Calculations on Co2CuHf3 (space group Cmmm) with r2SCAN yield an interband ε2 (0.5 eV) of 36, an interband ε2 (0.75 eV) of 36, an interband ε2 (1 eV) of 28, an interband ε2 (1.25 eV) of 19, an interband ε2 (1.5 eV) of 15 and an interband ε2 (2 eV) of 15. Calculations on Zr2Rh5Ir (space group Pbam) with r2SCAN yield an interband ε2 (0.5 eV) of 28, an interband ε2 (0.75 eV) of 35, an interband ε2 (1 eV) of 59, an interband ε2 (1.25 eV) of 48, an interband ε2 (1.5 eV) of 36 and an interband ε2 (2 eV) of 21. With r2SCAN, we obtain for Au2CuZn (space group P4/mmm) an interband ε2 (0.5 eV) of 83, an interband ε2 (0.75 eV) of 25, an interband ε2 (1 eV) of 12, an interband ε2 (1.25 eV) of 6.3, an interband ε2 (1.5 eV) of 4.6 and an interband ε2 (2 eV) of 4.1. Calculations on Cu2IrLa2 (space group C2/m) with r2SCAN yield an interband ε2 (0.5 eV) of 65, an interband ε2 (0.75 eV) of 45, an interband ε2 (1 eV) of 31, an interband ε2 (1.25 eV) of 26, an interband ε2 (1.5 eV) of 23 and an interband ε2 (2 eV) of 18. Calculations on La2Ni3CuSi4 (space group P-4m2) with r2SCAN yield an interband ε2 (0.5 eV) of 53, an interband ε2 (0.75 eV) of 38, an interband ε2 (1 eV) of 27, an interband ε2 (1.25 eV) of 17, an interband ε2 (1.5 eV) of 14 and an interband ε2 (2 eV) of 12. Calculations on La3SiBr3 (space group I4132) with r2SCAN+rVV10 yield an interband ε2 (0.5 eV) of 34, an interband ε2 (0.75 eV) of 18, an interband ε2 (1 eV) of 11, an interband ε2 (1.25 eV) of 6.7, an interband ε2 (1.5 eV) of 4.2 and an interband ε2 (2 eV) of 3.3. Calculations on CuRuZn2 (space group Fm-3m) with r2SCAN yield an interband ε2 (0.5 eV) of 33, an interband ε2 (0.75 eV) of 44, an interband ε2 (1 eV) of 35, an interband ε2 (1.25 eV) of 23, an interband ε2 (1.5 eV) of 17 and an interband ε2 (2 eV) of 14. With r2SCAN, we obtain for MoRu3V2 (space group P4/mmm) an interband ε2 (3 eV) of 35 and an interband ε2 (5 eV) of 12. With r2SCAN, we obtain for Ag5La4Sr (space group P4/mmm) an interband ε2 (3 eV) of 6.9 and an interband ε2 (5 eV) of 5.1. Calculations on HfP4ScY2 (space group P2/m) with r2SCAN yield an interband ε2 (0.5 eV) of 2.1, an interband ε2 (0.75 eV) of 0.87, an interband ε2 (1 eV) of 2.6, an interband ε2 (1.25 eV) of 5.5, an interband ε2 (1.5 eV) of 6.2 and an interband ε2 (2 eV) of 8.1. Calculations on SSe5Y6 (space group C2/m) with r2SCAN yield an interband ε2 (0.5 eV) of 62, an interband ε2 (0.75 eV) of 68, an interband ε2 (1 eV) of 49, an interband ε2 (1.25 eV) of 23, an interband ε2 (1.5 eV) of 12 and an interband ε2 (2 eV) of 4.9. Calculations on C4NbSc2U (space group P2/m) with r2SCAN yield an interband ε2 (0.5 eV) of 7.7, an interband ε2 (0.75 eV) of 7.3, an interband ε2 (1 eV) of 11, an interband ε2 (1.25 eV) of 17, an interband ε2 (1.5 eV) of 17 and an interband ε2 (2 eV) of 15. Calculations on SmRu2Ge2 (space group I4/mmm) with r2SCAN yield an interband ε2 (3 eV) of 9.3 and an interband ε2 (5 eV) of 8.7. Calculations on B2MgRu5Ta2 (space group P4/mbm) with r2SCAN yield an interband ε2 (3 eV) of 23 and an interband ε2 (5 eV) of 12. Calculations on InSbSn2 (space group I-42d) with r2SCAN+rVV10 yield an interband ε2 (0.5 eV) of 4.5, an interband ε2 (0.75 eV) of 6.9, an interband ε2 (1 eV) of 18, an interband ε2 (1.25 eV) of 24, an interband ε2 (1.5 eV) of 19 and an interband ε2 (2 eV) of 16. With r2SCAN, we obtain for Au5Pd5Sc2 (space group C2/m) an interband ε2 (3 eV) of 16 and an interband ε2 (5 eV) of 6.0.